## MnNi2Si (P4/mmm)
PET-OMat-S (machine-learned potential) results
average volume per atom: 11.7 Å³ per atom

## W6ZnSiSe6 (#174)
LAK results
near-Fermi-level density of states (DOS, window half-width ≈ 0.4 eV): 0.288 states/eV per atom

## TiAgGa2 (#123)
PET-OMat-S (machine-learned potential) results
G_VRH: 49.10 GPa
isotropic Young's modulus in the Voigt–Reuss–Hill (VRH) scheme: 127.1 GPa
elastic constant C11: 154.6 GPa
elastic constant C12: 76.19 GPa
elastic constant C13: 73.64 GPa
elastic constant C33: 169.4 GPa

## SnZnSSe (#156)
DFT-PBE results
remark: doubtful: the cell is unstable against strain in DFT
elastic constant C11: 58.02 GPa
elastic constant C12: 24.76 GPa
elastic constant C13: 18.25 GPa
elastic constant C33: 36.05 GPa
elastic constant C44: -12.23 GPa

## Bi2TeSe (P3m1), -1% biaxial strain in the (0001) plane
PBE+D3(BJ) results
perpendicular strain ε⊥ along the (0001) normal: 1.109 %

## molybdenum trisulfide, 2D form, +0.5% biaxial strain in its plane
DFT-PBEsol results
calculated direct band gap: 0.798 eV

## Ca2Pb3Sn3 (#115), +1.5% biaxial strain in the (001) plane
PBE+D3(BJ) results
remark: doubtful
near-Fermi-level density of states (DOS, window half-width ≈ 0.2 eV): 0.442 states/eV per atom

## K5AgS3 (P-62m)
DFT-PBEsol results
ρ: 2.305 g/cm³
mean NN distance: 2.852 angstrom
a-axis length: 8.456 angstrom
lattice constant c: 4.647 angstrom
average distance from the S site to its first coordination shell: 2.478 angstrom